bare Si₀.₅Ge₀.₅(100) slab whose surface dimers are buckled with p(2×2) periodicity, reaction AsH3 → AsH2* + H*, 1.22 nm² of surface per supercell | rev-vdW-DF2//r2SCAN+rVV10 (remark: r2SCAN+rVV10 missed its lab check on barriers; a lower path may exist; one random arrangement of the alloy) | activation barrier (from the adsorbed state) 0.32 eV | transition-state energy (relative to the separated reactants) -0.45 eV
clean Ru(0001), reaction [C5H6O2]H* + Hf(MeCp)2Me(OMe) → [C5H6O2]Hf(MeCp)2(OMe)* + CH4 (Hf(MeCp)2Me(OMe) = methoxo(methyl)bis(methylcyclopentadienyl)hafnium) at a full inhibitor layer of acetylacetone (enol) (bound by Hacac → C5H7O2* + ½ H2; 2.5 per nm²), 1.57 nm² slab cell, gas phase at 10 Pa | transition-state theory on r2SCAN+rVV10 (remark: not checked against measurements; with estimated vibrations) | Arrhenius activation energy of the reaction from the adsorbed state (250 °C) 1.18 eV | log10 of the prefactor of the reaction from the adsorbed state in s⁻¹ (250 °C) 10.5 | log10 of the rate constant of the reaction from the adsorbed state in s⁻¹ (250 °C) -0.9 | log10 of the reverse rate constant in s⁻¹ (250 °C) -4.7 | Arrhenius activation energy of desorption of the gaseous product (250 °C) 0.30 eV | log10 of the prefactor of desorption of the gaseous product in s⁻¹ (250 °C) 15.3
zinc-blende AlAs, Mo substitutional on Al, defect charge +1, spin moment 2 μ_B, concentration 1·10²⁰ cm⁻³, neglecting scattering by free electrons and holes | r2SCAN + T-matrix and Boltzmann transport (remark: this method missed its lab check on dopants that give free carriers; the defect's scattering is probably a little low; leaves out scattering by the defect's spin or reorientation) | mean phonon-defect scattering rate (0.5 THz) 0.023 ns⁻¹ | mean phonon-defect scattering rate (1 THz) 0.44 ns⁻¹ | mean phonon-defect scattering rate (1.5 THz) 3.4 ns⁻¹ | mean phonon-defect scattering rate (2 THz) 34 ns⁻¹ | mean phonon-defect scattering rate (3 THz) 59 ns⁻¹ | mean phonon-defect scattering rate (4 THz) 49 ns⁻¹
one Se atom on free-standing monolayer h-BN with a divacancy | HSE06-D3(BJ) on r2SCAN+rVV10 geometries (remark: r2SCAN+rVV10 missed the one such barrier measured; bonds of the sheet break open; partly strain, at r2SCAN+rVV10's lattice constant) | energy relative to the free atom (at the transition state for passing through) -5.81 eV | energy relative to an adatom on the pristine sheet (at the transition state for passing through) -5.33 eV
the reaction CCCCC* → CCCC* + C* on Al/Sc-terminated Al3Sc(111) | optB88-vdW//rev-vdW-DF2 (remark: the same calculation in rev-vdW-DF2 missed its lab check) | activation barrier from the adsorbed reactant 1.37 eV
hcp Ru(0001) / D023 Al3Zr(114) junction, from bottom to top, interface supercell of 28:3 surface cells, strain no more than 1.1%, close-packed rows 13° off those of the crystal before | LAK + Landauer transport (remark: the same calculation in r2SCAN missed its lab check on sharp joins of pure metals; an idealized interface) | specific resistance 1.95 fΩ m² | mean electron reflection probability (incident from the lower Ru) 83.4 % | mean electron reflection probability (incident from the upper Al3Zr) 26.4 % | Landauer conductance per area 0.2815 ×10¹⁵ S/m²
Al-terminated θ-CuAl2(110) / L12 Al3Sc(111) junction, listed bottom to top, 4:3 surface-cell match, strain ≤ 2.1%, close-packed rows parallel | r²SCAN (remark: an idealized interface) | interlayer spacing (between the lower CuAl2 and the upper Al3Sc) 2.12 Å | shortest Al-Al distance (between the lower CuAl2 and the upper Al3Sc) 2.62 Å | shortest Al-Sc distance (between the lower CuAl2 and the upper Al3Sc) 2.78 Å | shortest Cu-Al distance (between the lower CuAl2 and the upper Al3Sc) 2.66 Å | shortest Cu-Sc distance (between the lower CuAl2 and the upper Al3Sc) 2.87 Å
[Fe(CN)₂(H₂O)₄]+ in water, octahedral, sextet, ligand bound by 2 C; ligand, in any protonation state: cyanide | ωB97M-V/SMD//B3LYP-D4 with 12 explicit outer waters | total intrinsic atomic orbital charge on the outer waters 0.57 e
cyclo[CH2CH2CH2CHCH] adsorbed on Si-terminated C49-TiSi2(021) (axes a < c < b) | RPBE//rev-vdW-DF2 (remark: the same calculation in rev-vdW-DF2 missed its lab check) | adsorption energy (negative if bound) -0.25 eV | formation energy (against CH4(g) and H2(g)) 5.12 eV
gaseous GeH2Br, name: bromogermyl radical | ωB97M-V without VV10//ωB97X-D3(BJ) (remark: not checked against measurements) | mean static electronic polarizability 8.50 Å³
α-quartz O₂Si in P3₂21, Al substitutional on Si complexed with a B substitutional on Si, charge -1, spin 1/2, about C1 symmetry, nucleus: O with 1 B at 1.44 Å and 1 Si at 1.59 Å, 2.35 Å from the atom with the most spin | DD-PBE0 on HSE06 geometries (remark: HSE06, which gave the structure, may spread the hole too far) | isotropic ¹⁷O hyperfine coupling a -4.23 MHz | axial ¹⁷O hyperfine coupling b (A∥ = a + 2b) -6.64 MHz | quadrupole coupling eQVzz/h of ¹⁷O -6.34 MHz | net spin on the atom (in its Voronoi cell) 0.032 electrons
an isolated pair of neutral S and Lu atoms, lowest electronic state found, head-on collision, by centre-of-mass energy | scalar-relativistic CCSD(T) (remark: not checked against measurements; less sure, as one determinant describes the pair poorly) | distance of closest approach (at 100 eV) 1.044 Å
ZB AsGa, vacant As site complexed with a H interstitial, charge -1, spin 1/2, about C1 symmetry, nucleus: As with 4 Ga at 2.44 to 2.48 Å, 2.48 Å from the atom with the most spin | HSE06 (remark: this charge is never the stable one; the isotropic part lacks core polarization; in a test radical the isotropic part was over 25% off the all-electron value) | isotropic ⁷⁵As hyperfine coupling a 131 MHz | axial ⁷⁵As hyperfine coupling b (A∥ = a + 2b) 16.6 MHz
H₂O on an initially clean (110) surface of In₀.₅Ga₀.₅As, adsorbed without dissociation, 0.69/nm² | r2SCAN+rVV10 (remark: the alloy is an ordered stand-in) | deformation energy of the surface 0.15 eV | deformation energy of the adsorbate 0.01 eV | interaction energy of the deformed adsorbate and surface -1.08 eV | nonlocal dispersion term of the adsorption energy -0.11 eV | zero-point energy change on adsorption 0.09 eV | highest harmonic wavenumber of the adsorbate 3643 cm-1
CH₃C(CH)NC on Ni/Si-terminated NiSi(111) | rev-vdW-DF2 (remark: this method missed its lab check; the surface itself rearranges) | formation energy (against CH4(g), NH3(g) and H2(g)) 4.71 eV
Langmuir–Hinshelwood step Zn(C₂H₅)₂* + MoF₆* → Zn(C₂H₅)₂F* + MoF₅* on Mo(110) | harmonic transition-state theory on RPBE//rev-vdW-DF2 (remark: an adsorbed state has a lower form, perhaps behind a barrier; the path may rise further; only an estimate, as no saddle converged; further bonds break past the saddle) | log10 of the forward rate constant in s⁻¹ (200 °C, per site at unit coverages) 11.3 | log10 of the forward rate constant in s⁻¹ (300 °C, per site at unit coverages) 11.5 | log10 of the forward rate constant in s⁻¹ (400 °C, per site at unit coverages) 11.6
bare W(110) versus AlN(0001), with NH2 on three in four of the top Al atoms and NH3 on the rest, initial uptake of tetrakis(dimethylamido)hafnium after the inhibitor butanal (100 Pa; a full layer wherever it stays), precursor at 10 Pa | transition-state theory on r2SCAN+rVV10 (no better than guessing on published processes) (remark: this method missed its lab check on sticking probabilities; first steps on ideal surfaces, not a film's selectivity; this approach missed its lab check on selectivity; uptake on AlN is rough; uptake on W(110) may be too high) | log10 of the uptake rate on W(110) over that on AlN (150 °C) -9.6 | log10 of the uptake rate on W(110) over that on AlN (250 °C) -8.2 | log10 of the uptake rate on W(110) over that on AlN (350 °C) -7.3
gas-phase dissociation Sn(OtBu)3 → Sn(OtBu)2 + OtBu | ωB97M-V//ωB97X-D3(BJ) (remark: not checked against measurements) | bond dissociation energy at 0 K 1.47 eV
wurtzite Ga₀.₇₅Sc₀.₂₅N alloyed with B at 2.08% of the cation sites, unstressed, disorder represented by a single Ga₃₅Sc₁₂BN₄₈ quasirandom cell | r2SCAN+rVV10 | effective coordination number of N 3.8 | mean bond length of N 1.960 Å
the aqueous cleavage of the Si-O bond of Si(OSiH3)2F-OSiH3 (a cluster model of SiO2) by F⁻, 3 further explicit waters, etchant at 1 mol/L, associative path | r2SCAN-D4/SMD//B3LYP-D4 (remark: this method missed its lab check) | Gibbs energy of the reactant complex relative to the separated reactants (25 °C) 19.3 kJ/mol | Gibbs energy of the first transition state relative to the separated reactants (Si-F forms, 25 °C) 29.7 kJ/mol | Gibbs energy of the first intermediate relative to the separated reactants (adduct, 25 °C) 1.7 kJ/mol | Gibbs energy of the second transition state relative to the separated reactants (Si-O forms, 25 °C) 33.5 kJ/mol | Gibbs energy of the second intermediate relative to the separated reactants (adduct, 25 °C) 31.7 kJ/mol | Gibbs energy of the third transition state relative to the separated reactants (3 H transfers, 25 °C) 59.1 kJ/mol
wurtzite GaN in P63mc, Er on Ga's site, with chemical potentials relative to the elements of 0 eV for Er and 0 eV for Ga | r2SCAN with HSE06 band edges (remark: the guest's 4f shell is frozen; not checked against measurements) | formation energy with Fermi level at valence band top (charge 0) -1.06 eV | formation energy with Fermi level in mid gap -1.06 eV
alpha-Al2O3 in R-3c, Si on Al's site next to a vacancy of Al, charge +1, spin 3/2, about C3 symmetry, nucleus: O with 3 Al at 1.87 to 1.94 Å, with the most spin, mean of 3 alike | HSE06 (remark: the ground state is unsure) | isotropic ¹⁷O hyperfine coupling a -16.0 MHz | axial ¹⁷O hyperfine coupling b (A∥ = a + 2b) -40.7 MHz | quadrupole coupling eQVzz/h of ¹⁷O -13.2 MHz | field-gradient asymmetry η 0.22 | net spin on the atom (in its Voronoi cell) 0.786 electrons | net s spin on the atom (in its PAW sphere) 0.012 electrons
gas-phase reaction W(CO)₄(OH₂)⁻ → W(CO)₄⁻ + H₂O | ωB97M-V//ωB97X-D3(BJ) (remark: not checked against measurements) | dissociation energy at 0 K 0.49 eV
free-standing (101)-oriented anatase TiO₂ film (I41/amd, 4 cation layers thick), 2×1 slab model with a 39 Å² cross section, 4 H₂O added to each of its two faces | PBEsol on r2SCAN+rVV10 geometries (remark: the same calculation in r2SCAN+rVV10 missed its lab check) | surface energy (mean of both faces, relative to the crystal and free H2O at 0 K) -0.81 J/m² | energy change from the bare film (per H2O taken up, negative if favorable) -0.840 eV
Ruddlesden-Popper Sr₂TiO₄ with 1 K_Sr + 1 Ta_Ti in a supercell of 4 formula units, lowest arrangement found, stress-free, space group Pmm2, the ideal Ruddlesden-Popper cell's axes a ≤ b | LDA (remark: not checked against measurements) | lattice constant a 3.865 Å | lattice constant b 3.865 Å | lattice constant c 12.457 Å | volume per formula unit 93.05 Å³ | mean bond angle at the anions that join octahedra 177.1 degrees | largest deviation of a cell angle from 90° 0.1 degrees
a-HfSiO₄, reaction Si-O + H2 → Si-H + H-O of one molecule with one Si-O bond, attack at the Si of one SiO4 unit, 1.61 Å bond taken as typical, leaving O shared by 2 Si with a bridging angle of 136° | r2SCAN+rVV10 (remark: barely checked against measurements; a learned potential made the glass; probably about 0.2 eV too low, to judge by coupled cluster on molecules; the search is unsure in glasses with a metal; the highest of 2 saddles; the attacked bond doesn't fully break; a higher saddle may lie on the way) | transition-state energy (relative to the free gas and the empty glass) 2.55 eV | activation barrier (from the molecule's lowest state beside the bond) 2.60 eV
bilayer of WSSe (Se-W-S from the bottom) on MoSSe (S-Mo-Se from the bottom) in AbA BcB stacking, site order bottom to top, uppercase = anion, coherently strained layers | r2SCAN+rVV10 (remark: not checked against measurements) | interlayer spacing between the facing atomic planes 3.327 Å | electrostatic potential step (vacuum above minus below) 19.6 mV | interlayer shear mode of rigid layers 15.6 cm-1 | interlayer breathing mode of rigid layers 28.4 cm-1 | electron transfer from the lower layer to the upper 0.14 ×10¹² cm⁻²
gas-phase SiH₃⁺ formation via e⁻ + PH(SiH₃) → PH + SiH₃⁺ + 2e⁻ | PBE0-D3(BJ)//ωB97X-D3(BJ) (remark: not checked against measurements) | thermochemical threshold energy at 0 K 11.04 eV
Cu(111) with 4.6 Cl per nm² on its terrace, etch step *CuCl + *Cl → CuCl2(g) (the Cu is an adatom, and takes Cl from the terrace), 0.88 nm² cell | transition-state theory on r2SCAN+rVV10 (remark: not checked against measurements; the products lie above the transition state) | log10 of the rate constant of crossing the barrier in s⁻¹ (25 °C) 11.0 | log10 of the rate constant of crossing the barrier in s⁻¹ (250 °C) 11.7 | log10 of the rate constant of crossing the barrier in s⁻¹ (600 °C) 12.1
gas-phase ion-pair formation e⁻ + Hf(SiH3)(OMe)3 → Hf(SiH3)(OMe)2⁺ + OCH3⁻ + e⁻ | ωB97M-V//ωB97X-D3(BJ) (remark: not checked against measurements) | thermochemical threshold energy at 0 K 10.01 eV
pristine AlN(101̄0), surface N atom (bonded to 3 Al, and to Ga of the adsorbate; 0.1 Å above the adsorbate-free surface's top heavy atom) beside intact adsorbed GaMe3, surface coverage 1.08 nm⁻² | HSE06 ΔSCF on r2SCAN+rVV10 geometries (remark: its lab check passed, but had no case like this; partly dissociated, with a bond stretched by over 18%; at best metastable, as a reacted form is lower) | core-level N 1s binding energy (from the vacuum level of the adsorbate-free surface, calibrated to one measured line) 401.59 eV | core-level N 1s binding-energy shift (relative to the substrate's own line) 0.47 eV
reaction TiBr4* + Si* → TiBr3* + SiBr* on Si-terminated TiSi(210) (axes b < c < a) | harmonic transition-state theory on optB88-vdW//rev-vdW-DF2 (remark: the same calculation in rev-vdW-DF2 missed its lab check on barriers) | log10 of the forward rate constant in s⁻¹ (200 °C, per site at unit coverages) 6.3 | log10 of the forward rate constant in s⁻¹ (300 °C, per site at unit coverages) 7.3 | log10 of the forward rate constant in s⁻¹ (400 °C, per site at unit coverages) 8.0 | log10 of the backward rate constant in s⁻¹ (300 °C, per site at unit coverages) 6.6